Simulation summary

[r²SCAN] rhombohedral Pb2ZnMoO6 in No. 160: net magnetic moment = 0.0 μB per atom
[r²SCAN] CsTh3S4 in R-3m: net magnetic moment = 0.0 μB per atom
[r²SCAN] orthorhombic NaLiBeF4 in No. 62: net magnetic moment = 0.0 μB per atom
[r²SCAN] cubic CaPb3Te4 in No. 221: net magnetic moment = 0.0 μB per atom
[r²SCAN] cubic SrSiO3 in No. 221: net magnetic moment = 0.0 μB per atom
[r2SCAN+rVV10] K2Pb2As4S9 in P1: net magnetic moment = 0.0 μB per atom
[r2SCAN+D4] tetragonal ordered Ga0.5Al0.5Cl2 in No. 88: net magnetic moment = 0.0 μB per atom
[r²SCAN] Ti2CS in P63/mmc: net magnetic moment = 0.0 μB per atom
[optB86b-vdW] trigonal Pd3P2S8 in No. 164: net magnetic moment = 0.0 μB per atom
[GGA-PBEsol] tetragonal K3MgGa8 in No. 119: net magnetic moment = 0.0 μB per atom
[HSE] trigonal RbSnSiH in No. 156: net magnetic moment = 0.0 μB per atom
[vdW-DF3-opt2] In3NbMo2S6 in P-62m: net magnetic moment = 0.0 μB per atom
[r²SCAN] hexagonal SrPd9Sn2P3 in No. 194: net magnetic moment = 0.0 μB per atom
[GGA-PBEsol] tetragonal La5Ru2Bi in No. 140: net magnetic moment = 0.0 μB per atom
[HSE06+D3] tetragonal HgBr2 in No. 122: net magnetic moment = 0.0 μB per atom
[r²SCAN] KZnInTe3 in Cc: net magnetic moment = 0.0 μB per atom
[r²SCAN] orthorhombic Cu5Te2Br in No. 62: net magnetic moment = 0.0 μB per atom
[r²SCAN] tetragonal CaMg4Ag2Ge2 in No. 123: net magnetic moment = 0.0 μB per atom
[r²SCAN] trigonal Li4TiB4 in No. 164: net magnetic moment = 0.0 μB per atom
[vdW-DF3-opt2] orthorhombic NbSCl in No. 59: net magnetic moment = 0.0 μB per atom
[GGA-PBEsol] cubic MgAuIn in No. 216: net magnetic moment = 0.0 μB per atom
[r²SCAN] rhombohedral BeAl3ThO3(BO3)3 in No. 155: net magnetic moment = 0.0 μB per atom
[r2SCAN+rVV10] NaBaRh4As4 in Cmmm: net magnetic moment = 0.0 μB per atom
[r²SCAN] orthorhombic ZrCuH3 in No. 63: net magnetic moment = 0.0 μB per atom